(001)-oriented ferroelectric KNbO3 film (P4mm) sandwiched between short-circuited iridium-terminated IrAl(001) electrodes, 16 cation planes thick, ending in NbO2 below and KO above, CsCl-type IrAl strained to fit the film, abrupt single-domain model, polarized toward the top interface, reached by spontaneous reversal from the opposite polarity, at the interface that the polarization points away from by r2SCAN+rVV10 (remark: not checked against measurements; the electrode is strained by up to 6.1%) => areal number density of film O to electrode Ir contacts 12.7 per nm², shortest O(film)–Ir(electrode) distance 2.10 Å, avg. contact length, film O to electrode Ir 2.10 Å, areal number density of film Nb to electrode Ir contacts 25.4 per nm², shortest Nb(film)–Ir(electrode) distance 2.90 Å, avg. contact length, film Nb to electrode Ir 2.90 Å
a shorted capacitor of polar (Pca21) Hf0.5Zr0.5O2 (001) between O-ended IrO2(100) electrodes, 8 cation planes thick, ordered alloy, rutile IrO2 strained to fit the film, abrupt single-domain model, polarization counted from cubic fluorite, with 1 O added for each outermost cation at its top interface, polarized away from the top interface, at the interface that the polarization points toward by r2SCAN+rVV10 (remark: not checked against measurements; the film became distorted at an interface; the film reconstructed here) => areal number density of film O to electrode Ir contacts 7.6 per nm², shortest O(film)–Ir(electrode) distance 1.90 Å, avg. contact length, film O to electrode Ir 2.01 Å, areal number density of film Hf to electrode O contacts 5.0 per nm², shortest Hf(film)–O(electrode) distance 2.04 Å, avg. contact length, film Hf to electrode O 2.13 Å